Computed values

We ran harmonic transition-state theory on r2SCAN+rVV10//rev-vdW-DF2 on the reaction Ir(EtCp)* + H* → Ir* + EtCpH* on Ir(111) (EtCpH: 1-ethylcyclopentadiene) (remark: the same calculation in rev-vdW-DF2 missed its lab check on barriers; the path may rise further; only an estimate, as no saddle converged) and found that its log10 of the forward rate constant in s⁻¹ at 200 °C, per site at unit coverages is -10.6, its log10 of the forward rate constant in s⁻¹ at 300 °C, per site at unit coverages is -7.0, its log10 of the forward rate constant in s⁻¹ at 400 °C, per site at unit coverages is -4.5 and its lg(k$_{rev}$/s⁻¹) at 300 °C, site-normalised, unit coverages is 5.7.
We ran harmonic transition-state theory on rev-vdW-DF2 on the dissociation of adsorbed CHC(C)OH into adsorbed CHC(C)O and H on Rh(211) (remark: this method missed its lab check on barriers) and found that its log10 of the rate constant of the forward reaction in s⁻¹ at 200 °C is 6.2, its log10 of the rate constant of the forward reaction in s⁻¹ at 300 °C is 7.4, its log10 of the rate constant of the forward reaction in s⁻¹ at 400 °C is 8.2 and its lg(k$_{rev}$/s⁻¹) at 300 °C, site-normalised, unit coverages is 7.3.
We ran harmonic transition-state theory on r2SCAN+rVV10//rev-vdW-DF2 on the reaction Mo((CH3)3CN)2(N(CH3)2)2* → Mo((CH3)3CN)(N(CH3)2)2* + (CH3)3CN* on Mo(110) precovered with 3.4 C2H5 per nm² (slab cell with a surface area of 1.75 nm²) (remark: the same calculation in rev-vdW-DF2 missed its lab check on clean surfaces' barriers; the layer rearranges into a higher form than its reference, and a lower one may exist; may be too fast, as any rise to the separated fragments isn't counted) and found that its log10 of the rate constant of the forward reaction in s⁻¹ at 200 °C is 6.6, its log10 of the rate constant of the forward reaction in s⁻¹ at 300 °C is 7.8 and its log10 of the rate constant of the forward reaction in s⁻¹ at 400 °C is 8.7.
We ran harmonic transition-state theory on rev-vdW-DF2 on the reaction cyclo[C(C(C)(CH2))CCC(CH3)(O)CHCH]* → cyclo[C(C(C)(CH))CCC(CH3)(O)CHCH]* + H* on Ru(10-11) (remark: this method missed its lab check on barriers) and found that its log10 of the rate constant of the forward reaction in s⁻¹ at 200 °C is 6.7, its log10 of the rate constant of the forward reaction in s⁻¹ at 300 °C is 7.8, its log10 of the rate constant of the forward reaction in s⁻¹ at 400 °C is 8.7 and its lg(k$_{rev}$/s⁻¹) at 300 °C, site-normalised, unit coverages is 7.5.
We ran harmonic transition-state theory on RPBE//rev-vdW-DF2 on the reaction SiHCl2* → SiCl2* + H* on Cu(111) and found that its log10 of the rate constant of the forward reaction in s⁻¹ at 200 °C is 11.2, its log10 of the rate constant of the forward reaction in s⁻¹ at 300 °C is 11.6, its log10 of the rate constant of the forward reaction in s⁻¹ at 400 °C is 11.9 and its lg(k$_{rev}$/s⁻¹) at 300 °C, site-normalised, unit coverages is 10.8.
We ran harmonic transition-state theory on r2SCAN+rVV10//rev-vdW-DF2 on surface decomposition of AlHBr$_{2}$* to AlBr$_{2}$* + H* on the Al termination of Al$_{3}$Ta(110) (remark: the same calculation in rev-vdW-DF2 missed its lab check on barriers) and found that its log10 of the rate constant of the forward reaction in s⁻¹ at 200 °C is 5.6, its log10 of the rate constant of the forward reaction in s⁻¹ at 300 °C is 7.1, its log10 of the rate constant of the forward reaction in s⁻¹ at 400 °C is 8.1 and its log10 of the reactive sticking coefficient at 300 °C is 0.0.
When the reaction MoO(NH2)Cl3* + H* → MoO(NH2)Cl2* + HCl* on Mo/N-terminated β-Mo2N(001) is calculated with harmonic transition-state theory on RPBE//rev-vdW-DF2 (remark: close to its periodic image, so may depend on the cell's size; probably too high; only an estimate, as no saddle converged), the log10 of the forward rate constant in s⁻¹ at 200 °C, per site at unit coverages is -1.4, the log10 of the forward rate constant in s⁻¹ at 300 °C, per site at unit coverages is 1.4, the log10 of the forward rate constant in s⁻¹ at 400 °C, per site at unit coverages is 3.4 and the lg(k$_{rev}$/s⁻¹) at 300 °C, site-normalised, unit coverages is 10.7.